Simulation summary

r²SCAN+rVV10 gives C17H10ClF4N3 in P-1 a C 2p PDOS per atom integrated over occupied states of 2.6, a carbon 2p band centre (filled states only, valence band top at zero) of -5.17 eV, a H 1s PDOS per atom integrated over occupied states of 0.7, a hydrogen 1s band centre (filled states only, valence band top at zero) of -5.47 eV, a N 2p PDOS per atom integrated over occupied states of 3.5 and a nitrogen 2p band centre (filled states only, valence band top at zero) of -4.22 eV. r²SCAN+U+rVV10 predicts that triclinic C₁₀H₂₈Co₂N₂O₁₈ in P1̄, #2 has a modulus of rigidity (G) of 15.0 GPa, a modulus of elasticity of 38.3 GPa, a Poisson coefficient of 0.28, a calculated density of 2.04 g/cm³, a bulk modulus of 25.8 GPa and an AU of 1.4. r²SCAN+rVV10 gives (H5O2)(BF4) in P21/c a principal component of the electric field gradient at the boron site of -0.23 ×10²¹ V/m², a B-site field-gradient asymmetry parameter of 0.72, a B NQCC (absolute value) of 0.222 MHz and a highest ν_NQR(B) of 0.120 MHz. r²SCAN predicts that monoclinic Mg₁₄HfZr in Pm, #6 has a Zr NQCC (absolute value) of 8.37 MHz and a highest ν_NQR(Zr) of 2.22 MHz.